Formula	Symmetry	System	Theory	Result	experiment
Sn4Fe3V3	P3m1, trigonal	-	r²SCAN	theoretical density 7.43 g/cm^3; decomposition energy (negative if stable) 65 meV atom⁻¹; cohesive energy 4.14 eV atom⁻¹; electronic DOS g(EF) 0.47 per eV per atom	-
Ta2MoO7	C2/c	-	r2SCAN+U	theoretical density 7.97 g/cm^3; decomposition energy (negative if stable) 16 meV atom⁻¹	-
MoCu3O3	Pmm2, orthorhombic	-	r²SCAN	theoretical density 6.30 g/cm^3; decomposition energy (negative if stable) 53 meV atom⁻¹; cohesive energy 4.83 eV atom⁻¹; electronic DOS g(EF) 0.20 per eV per atom	-
Mn3BC	Cmcm, orthorhombic	-	r²SCAN	theoretical density 6.51 g/cm^3; decomposition energy (negative if stable) 69 meV atom⁻¹; cohesive energy 4.86 eV atom⁻¹; electronic DOS g(EF) 0.47 per eV per atom	-
NbLuO3	P1, triclinic	-	r²SCAN	theoretical density 8.43 g/cm^3; decomposition energy (negative if stable) -40 meV atom⁻¹; cohesive energy 7.14 eV atom⁻¹	-
BeCo7Si3	R3m, rhombohedral	-	PBEsol	theoretical density 7.62 g/cm^3; decomposition energy (negative if stable) 84 meV atom⁻¹; electronic DOS g(EF) 0.60 per eV per atom	-
MoCuO3	P1, triclinic	-	r²SCAN	theoretical density 5.09 g/cm^3; decomposition energy (negative if stable) 46 meV atom⁻¹; cohesive energy 5.23 eV atom⁻¹; electronic DOS g(EF) 0.12 per eV per atom	-
GaInSb4	Cm, monoclinic	no spin	r2SCAN+rVV10	theoretical density 5.97 g/cm^3; cohesive energy 2.92 eV atom⁻¹; electronic DOS g(EF) 0.054 per eV per atom	-
LiGeTe2	R-3m, rhombohedral	-	r2SCAN+rVV10	theoretical density 5.66 g/cm^3; decomposition energy (negative if stable) 78 meV atom⁻¹; cohesive energy 3.08 eV atom⁻¹; electronic DOS g(EF) 0.29 per eV per atom	LiGeTe2 (triclinic): density = 4.9 g/cm³ (X-ray density)
OsScO4	P-421m, tetragonal	-	r²SCAN	theoretical density 7.26 g/cm^3; decomposition energy (negative if stable) -18 meV atom⁻¹; cohesive energy 6.18 eV atom⁻¹	-
pyrite-type PtSb2	Pa-3	no spin	r2SCAN+rVV10	theoretical density 10.72 g/cm^3; cohesive energy 4.43 eV atom⁻¹; electronic DOS g(EF) 0.039 per eV per atom	PtSb2 (Pa-3): density = 10.964 g/cm³ (300 K)
TeO	P21, monoclinic	-	r2SCAN+rVV10	theoretical density 5.72 g/cm^3; decomposition energy (negative if stable) 24 meV atom⁻¹	TeO (amorphous): density = 5.68 g/cm³